Simulation summary

compound & symmetry & functional & G$_{Hill}$ [GPa] & Hill-averaged Young's modulus [GPa] & ν$_{VRH}$ & polycrystalline P-wave velocity [km/s] & transverse elastic wave velocity in the polycrystal [km/s] & θ$_{D}$ from elastic constants [K] \\
\hline
Ba$_{7}$S$_{2}$Y$_{3}$ & Cmmm & MACE-MPA-0 (machine-learned potential) & 9.93 & 25.26 & 0.272 & 2.883 & 1.614 & 148.3 \\